First-principles data

crystal	symmetry	case	method	remark	lowest optical phonon at the zone centre (negative if imaginary) [cm⁻¹]
L12 LiAl3	-	-	r²SCAN+D3(BJ)-ATM	-	231.7
wurtzite indium monoantimonide	P63mc	(0001) plane strained biaxially by +1%	PET-OMAD-S (machine-learned potential)	-	34.02
fluorite-type cobalt disilicide	Fm-3m	(110) plane strained biaxially by -1.6%	PET-MAD-S 1.6 (machine-learned potential)	-	307.5
yttrium titanium oxysulfide (Y2Ti2O5S2)	I4/mmm	external pressure of 4 GPa	DFT-PBEsol	-	74.26
MgIn2As2	R-3m	-	DFT-PBE	-	52.30
MnFeCo3Pd3	P4mm	-	PET-OMat-S (machine-learned potential)	-	109.7
NiTi	P21/m	-	MEAM (force field)	doubtful: it relaxed to a cell whose proportions differ from the given one's by over 8%	194.8
TaP	I41md	-	PET-OMAD-S (machine-learned potential)	-	134.7
ordered PtSn0.5Si0.5	Pmc21	-	PET-OMAD-S (machine-learned potential)	-	11.57
Hg3S2Se	P3m1	at the lattice parameters of Cd3S2Se	MACE-MPA-0+D3(BJ) (machine-learned potential)	-	13.37
SnSi2O6	C222	-	PET-MAD-S 1.6+D3(BJ) (machine-learned potential)	-	-93.89
δ′-niobium(III) nitride	P63/mmc	-	optB88-vdW	-	170.8
CdI2-type hafnium(IV) selenide	-	uniaxially strained by -1.6% along [11-20]	PET-MAD-S 1.6+D3(BJ) (machine-learned potential)	-	111.7
Ga2AlSbAs2	P3m1	uniaxially strained by -2% along [11-20]	DFT-PBE	-	47.39
Mg2CdZnO4	P4/mmm	(110) plane strained biaxially by -2%	DFT-PBEsol	-	108.7
WTi3Si4	Pm	-	PET-OMat-S (machine-learned potential)	-	141.4